DFT results

RbCeCl4 [#62]
functional: r²SCAN+U
magnetic moment per atom: 0.17 μ_B/atom

VMoRh6 [P-6m2]
functional: DFT (r2SCAN)
ε_2^inter(3 eV): 29
ε_2^inter(5 eV): 7.7

C4H4BrN2NaO3 [#15]
functional: r²SCAN+rVV10
N–H nearest-neighbor distance: 1.03 angstrom
C–H nearest-neighbor distance: 1.09 angstrom
C–O nearest-neighbor distance: 1.21 angstrom
H–Br nearest-neighbor distance: 2.32 angstrom
Na–O nearest-neighbor distance: 2.32 angstrom

GdCu4Au [#216]
functional: DFT (r2SCAN)
R(450 nm): 55 %
R(550 nm): 54 %
R(633 nm): 45 %
R(650 nm): 43 %

HfZrTiPd4As4 [#6]
functional: DFT (r2SCAN)
Pd 4d electron count per atom (filled states): 9.2
E_F-referenced center of mass of the occupied Pd 4d partial DOS: -3.74 eV
As 4s electron count per atom (filled states): 1.6
E_F-referenced center of mass of the occupied As 4s partial DOS: -12.00 eV
As 4p electron count per atom (filled states): 3.7
E_F-referenced center of mass of the occupied As 4p partial DOS: -4.10 eV

Pt5Ge [#12]
functional: DFT (r2SCAN)
ε_2^inter(0.5 eV): 123
ε_2^inter(0.75 eV): 73
ε_2^inter(1 eV): 59
ε_2^inter(1.25 eV): 51
ε_2^inter(1.5 eV): 37
ε_2^inter(2 eV): 25

Sr3MgTc2O9 [#164]
functional: DFT (r2SCAN)
magnetic moment per atom: 0.00 μ_B/atom

C2H7N3O3 [#33]
functional: r²SCAN+rVV10
b-axis hole mass m_h,b: 2.5 m₀
hole effective mass along c: 38 m₀

Li4PbCrO6 [#5]
functional: DFT (r2SCAN)
hole mass m_h at 2 degrees from [10−1]: 9.3 m₀
b-axis hole mass m_h,b: 12 m₀
m_h* along [101]: 14 m₀

C6H16CoN10O8 [#2]
functional: hybrid DFT (HSE06)
calculated E_gap: 4.93 eV

C16H12N2O5 [#2]
functional: r²SCAN+rVV10
conduction-band density-of-states effective mass: 11 m₀
effective conduction band density of states (300 K): 9.3e+20 per cm³
energy separation to the next conduction band: 0.01 eV
effective mass (holes): 23 m₀
valence band DOS mass: 12 m₀
N_v at 300 K: 1e+21 per cm³

HfZrMnSi2 [C2/m]
functional: DFT (r2SCAN)
rigidity modulus: 96.3 GPa
Young's modulus: 234 GPa
Poisson coefficient: 0.22
calculated density: 7.68 g/cm³
bulk modulus: 137 GPa
universal anisotropy index A^U: 0.28

LiSrLuS3 [#12]
functional: DFT (r2SCAN)
hole mass m_h at 6 degrees from [101]: 0.51 m₀
effective mass of holes at 21° to the c-axis: 1.7 m₀
b-axis hole mass m_h,b: 3.9 m₀

Ti4MnIr [P4/mmm]
functional: DFT (r2SCAN)
unscreened Drude plasma energy: 3.62 eV
smallest principal Drude plasma energy ħω_p: 1.47 eV
energy of the lowest plasmon mode: 10.27 eV
fraction of incident sunlight absorbed by an opaque specimen: 42 %
fraction of daylight transmitted by a 10-nm-thick film: 17 %
hyperbolic bandwidth: 0.00 eV

CaRh6SiP3 [#187]
functional: DFT (r2SCAN)
second-order elastic constant C11: 347 GPa
second-order elastic constant C12: 131 GPa
second-order elastic constant C13: 166 GPa
second-order elastic constant C33: 292 GPa
second-order elastic constant C44: 47.4 GPa

CaY2Sc [#160]
functional: DFT (r2SCAN)
site-resolved magnetic moment (Ca): -0.07 μB

Fe3Rh2Pt [#123]
functional: DFT (r2SCAN)
bulk modulus B_0: 214 GPa

CaMgIn2Cl6 [R-3]
functional: r²SCAN+rVV10
In 5s electron count per atom (filled states): 2.0
indium 5s band centre (filled states only, valence band top at zero): -1.73 eV
In 5p electron count per atom (filled states): 0.7
Cl 3p electron count per atom (filled states): 5.7
chlorine 3p band centre (filled states only, valence band top at zero): -2.45 eV

Pd7GeAs2 [#139]
functional: DFT (r2SCAN)
⟨q_Bader⟩(Pd): -0.10 e
⟨q_Bader⟩(Ge): 0.44 e
⟨q_Bader⟩(As): 0.13 e

Y2Ir4AlSn3 [#115]
functional: DFT (r2SCAN)
ε_2^inter(0.5 eV): 60
ε_2^inter(0.75 eV): 41
ε_2^inter(1 eV): 26
ε_2^inter(1.25 eV): 22
ε_2^inter(1.5 eV): 18
ε_2^inter(2 eV): 15

BaAu12Ga6 [#166]
functional: DFT (r2SCAN)
hyperbolic bandwidth: 0.00 eV
interband ε_2 averaged over 800–2500 nm: 60

Y6ZnSe2S3 [#12]
functional: DFT (r2SCAN)
ε_2^inter(0.5 eV): 25
ε_2^inter(0.75 eV): 24
ε_2^inter(1 eV): 25
ε_2^inter(1.25 eV): 20
ε_2^inter(1.5 eV): 15
ε_2^inter(2 eV): 9.3

Ba3Pd4Al2 [#12]
functional: DFT (r2SCAN)
ρλ product along the least favorable axis: 41.9 ×10⁻¹⁶ Ω m²

Fe3Co7 [#12]
functional: DFT (r2SCAN)
saturation magnetisation μ_0M_s: 2.28 T
electron spin polarisation at ε_F: -62 %
experiment: Fe3Co7 (Im-3m): saturation magnetisation = 1.933 T (298 K)

Y3MgCuAu2In2 [#38]
functional: DFT (r2SCAN)
density of states at the Fermi energy including spin-orbit interaction: 0.56 per eV per atom

TlLaCr2O8 [P4/nnc]
functional: DFT (r2SCAN)
ΔE_f: -2.24 eV per atom

Ti2IrPdGa2 [#187]
functional: DFT (r2SCAN)
Ti 3d electron count per atom (filled states): 2.8
E_F-referenced center of mass of the occupied Ti 3d partial DOS: -2.02 eV
Ir 5d electron count per atom (filled states): 8.0
E_F-referenced center of mass of the occupied Ir 5d partial DOS: -3.26 eV
Pd 4d electron count per atom (filled states): 9.2
E_F-referenced center of mass of the occupied Pd 4d partial DOS: -3.88 eV

CuAgAu [#12]
functional: DFT (r2SCAN)
σ_abs/V for a small spherical nanoparticle in water at λ = 400–700 nm: 32 μm²/μm³
σ_abs/V for a small spherical nanoparticle in water at λ = 700–1350 nm: 1.1 μm²/μm³

Ta5CrMn4 [#123]
functional: DFT (r2SCAN)
Drude plasma frequency: 4.28 eV
RMS Fermi velocity: 5.59 ×10⁵ m/s
ρλ: 15.9 ×10⁻¹⁶ Ω m²
minimum plasma energy ħω_p: 3.81 eV
ω_p,max: 4.49 eV
product of bulk resistivity and mean free path (ρ_0λ) along the optimal axis: 14.3 ×10⁻¹⁶ Ω m²

CaCu4Zn [#216]
functional: DFT (r2SCAN)
principal EFG component V_zz at the Ca site: 0.00 ×10²¹ V/m²
principal EFG component V_zz at the Cu site: -5.27 ×10²¹ V/m²
EFG asymmetry parameter η at the Cu site: 0.00
magnitude of C_Q(Cu): 28.0 MHz
position of the highest-frequency peak in the copper NQR spectrum: 14.0 MHz
principal EFG component V_zz at the Zn site: 0.00 ×10²¹ V/m²

HfZr3Si2 [#42]
functional: DFT (r2SCAN)
σ_abs/V for a small spherical nanoparticle in water at λ = 400–700 nm: 14 μm²/μm³
σ_abs/V for a small spherical nanoparticle in water at λ = 700–1350 nm: 4.9 μm²/μm³

RuPdAl2 [#123], Mössbauer hyperfine parameters of 99Ru
functional: DFT (r2SCAN)
Ru Mössbauer shift δ (w.r.t. Ru metal): -0.45 mm/s
quadrupole coupling eQV_zz at the Ru site: 0.34 mm/s
principal EFG component V_zz at the Ru site: 4.37 ×10²¹ V/m²
EFG asymmetry parameter η at the Ru site: 0.00